* YLuH2O2S2 in Pm, -1.2% biaxial strain in the (001) plane: r²SCAN longest O bond length in the first coordination shell 0.973 Å, ε$_⊥$ (normal to the (001) plane) 1.036 %
* YBO$_2$Se in No. 36: HSE longest O bond length in the first coordination shell 1.388 Å
* C5H6IN3O2 in P212121: r2SCAN+D3(BJ) longest O bond length in the first coordination shell 1.231 Å
* fergusonite LuNbO$_4$, [010] axis strained uniaxially by -1%: HSE longest O bond length in the first coordination shell 1.912 Å, avg. transverse strain ε$_T$ 0.200 %
* lanthanum scandium oxide LaSc$_3$O$_6$ in No. 44, +1% (010) biaxial strain: r²SCAN longest O bond length in the first coordination shell 2.234 Å, ε$_⊥$ (normal to the (010) plane) -0.863 %
* Al2NbVO8 in Pmma: HSE longest O bond length in the first coordination shell 1.838 Å
* CuZn$_2$P$_2$O$_8$ in No. 2: HSE longest O bond length in the first coordination shell 1.555 Å
* α-PbO$_2$ in No. 60, at 8 gigapascals: r²SCAN longest O bond length in the first coordination shell 2.232 Å, ΔV/V$_0$ -6.448 %
* alpha-oxygen (O), [010] axis strained uniaxially by +1%: HSE06+D3 longest O bond length in the first coordination shell 1.209 Å, avg. transverse strain ε$_T$ -0.297 %